First-principles data

r²SCAN predicts that VCo4Ga3 [I4/mmm, no. 139] has a formation enthalpy of -0.2 eV atom⁻¹. r²SCAN gives NbRuGe [Ima2, no. 46] a formation enthalpy of -0.5 eV atom⁻¹. r²SCAN gives Ca2Pt3InGa4 [P-4m2] a formation enthalpy of -0.8 eV atom⁻¹. r2SCAN+rVV10 predicts that Rb3Tb3TeS8 [R-3m] has a formation enthalpy of -1.7 eV atom⁻¹. r2SCAN+rVV10 predicts that Ba3Pd [Imm2] has a formation enthalpy of -0.2 eV atom⁻¹. r²SCAN predicts that AgSc5S8 [F-43m, no. 216] has a formation enthalpy of -1.9 eV atom⁻¹. r2SCAN+rVV10 gives SrCa2PbS4 [Imma, no. 74] a formation enthalpy of -2.0 eV atom⁻¹. r²SCAN gives Ca5Ga2Al [I4/mcm, no. 140] a formation enthalpy of -0.4 eV atom⁻¹. r²SCAN gives Mg4Pd2Cu [R-3m, no. 166] a formation enthalpy of -0.4 eV atom⁻¹. r²SCAN predicts that MgFePt6 [P4/mmm, no. 123] has a formation enthalpy of -0.5 eV atom⁻¹. r²SCAN predicts that Sr2PtAu [P21/m, no. 11] has a formation enthalpy of -0.9 eV atom⁻¹. r2SCAN+U+rVV10 gives V2O2(OH)3 [Cm] a formation enthalpy of -1.9 eV atom⁻¹. r²SCAN gives MnFeNi14 [P4/mmm, no. 123] a formation enthalpy of -0.1 eV atom⁻¹. r²SCAN gives Pd14CuBi [Amm2, no. 38] a formation enthalpy of -0.1 eV atom⁻¹. r²SCAN gives Ti4VSe8 [C2/m, no. 12] a formation enthalpy of -1.3 eV atom⁻¹. r2SCAN+U predicts that CaBi2FeO6 [R3, no. 146] has a formation enthalpy of -1.7 eV atom⁻¹.